Computed values

- Ti3SSe5 (space group P3m1, No. 156): rev-vdW-DF2 (remark: doubtful: it includes the strain energy of another functional's geometry) energy of formation -1.22 eV/atom
- As2OS2 (space group P1): HSE06+D3(BJ) energy of formation -0.51 eV/atom
- HfZrN2 (space group P-6m2, No. 187): PET-OMAD-S (machine-learned potential) energy of formation -1.93 eV/atom
- Rb3CsI8 (space group Cm, No. 8): DFT-HSE06 (remark: doubtful: it includes the strain energy of another functional's geometry) energy of formation -1.19 eV/atom
- Zn3SbI3 (space group Pm, No. 6): r²SCAN+D3(BJ)-ATM energy of formation -0.60 eV/atom
- Al3Ru2Cd (space group P4/mmm, No. 123): OFR2 energy of formation -0.45 eV/atom
- CsRbH2Se2 (space group Pm): DFT-r2SCAN energy of formation -0.83 eV/atom
- Sn3Pd6Sr2Ba (space group C2/m, No. 12): PET-MAD-S 1.6 (machine-learned potential) energy of formation -0.75 eV/atom